DFT results

formula & space group & method & volume [Å³ per atom] \\
\hline
NbAsP & #129 & LDA & 16 \\
TiVGe & #46 & r²SCAN+D3(BJ) & 15 \\